Computed values

Calculations on yttrium scandium gallium oxide (Y$_{2}$ScGa$_{3}$O$_{9}$) (P6$_{3}$, #173) with DFT-r2SCAN yield an enthalpy of mixing ΔH$_{mix}$ from the P63cm end members YGaO$_{3}$ and ScGaO$_{3}$ of -0.390 meV per atom.